Calculated properties

Task: estimate the r2SCAN+rVV10 result for BaAu₂P₄ (001) covered by PtIn₂ (110).
Answer: shortest film–substrate distance 2.41 Å

Q: What does r2SCAN+rVV10 give for Fd-3m C(110) on I-42d CuInTe2(110)?
A: The shortest film–substrate distance is 1.98 Å.

Q: What does r2SCAN+rVV10 give for CsBr (110) covered by Cd (0001)?
A: The shortest film–substrate distance is 3.06 Å and the interface dipole potential step ΔV is 0.93 eV.

Q: What does r2SCAN+rVV10 give for Fm-3m Co(100) on F-43m AlP(100)?
A: The shortest film–substrate distance is 2.24 Å and the interface dipole potential step ΔV is -1.92 eV.

Task: estimate the r2SCAN+rVV10 result for Si (100) covered by CuCrO₂ (1-102).
Answer: shortest film–substrate distance 1.68 Å and interface dipole potential step ΔV -0.93 eV

Q: What does r2SCAN+rVV10 give for monoclinic HfO₂ (10-1) covered by Pt₃Te₄ (0001)?
A: The shortest film–substrate distance is 2.74 Å and the interface dipole potential step ΔV is -0.41 eV.

Task: estimate the r2SCAN+rVV10 result for Y₂Ti₂O₇ (110) covered by NiB (110).
Answer: shortest film–substrate distance 1.39 Å and interface dipole potential step ΔV 1.40 eV

Q: What does r2SCAN+rVV10 give for SrZnO₂ (100) covered by NbSb₂ (001)?
A: The shortest film–substrate distance is 1.81 Å and the interface dipole potential step ΔV is 0.90 eV.

Q: What does r2SCAN+rVV10 give for CdAs₂ (110) covered by CrB₄ (001)?
A: The shortest film–substrate distance is 2.16 Å and the interface dipole potential step ΔV is 0.76 eV.

Q: What does r2SCAN+rVV10 give for ZrS₂ (0001) covered by Sc₃InN (111)?
A: The shortest film–substrate distance is 2.56 Å and the interface dipole potential step ΔV is -1.38 eV.

Q: What does r2SCAN+rVV10 give for Si (111) covered by Ta₃N₅ (001)?
A: The shortest film–substrate distance is 1.77 Å.

Q: What does r2SCAN+rVV10 give for SrSiO₃ (11-1) covered by Pt₃Ge₂ (100)?
A: The shortest film–substrate distance is 1.90 Å and the interface dipole potential step ΔV is 1.28 eV.

Task: estimate the r2SCAN+rVV10 result for Pmmn Cu3Sn(001) on Pca21 CoAsS(120).
Answer: shortest film–substrate distance 2.25 Å and interface dipole potential step ΔV -0.13 eV

Q: What does r2SCAN+rVV10 give for cubic ZrO₂ (111) covered by Lu (0001)?
A: The shortest film–substrate distance is 2.10 Å and the interface dipole potential step ΔV is 0.08 eV.

Q: What does r2SCAN+rVV10 give for 6H SiC (10-10) covered by Mo₃B₂ (100)?
A: The shortest film–substrate distance is 1.60 Å and the interface dipole potential step ΔV is -0.24 eV.

Q: What does r2SCAN+rVV10 give for MgAl₂C₂ (0001) covered by ZrB₂ (10-11)?
A: The shortest film–substrate distance is 2.22 Å and the interface dipole potential step ΔV is 0.34 eV.